the first transition state in the aqueous cleavage of the Hf-O bond of Hf(OH)3-OHf(OH)3 (a cluster model of HfO2) by oxalic acid, 3 further explicit waters, etchant at 1 mol/L, a path on which the metal first binds the new group; at this point: Hf-O forms / ωB97M-V/SMD//B3LYP-D4 / WBI of the Hf–O bond to the leaving group: 0.53 / Wiberg index of the developing Hf···O bond: 0.05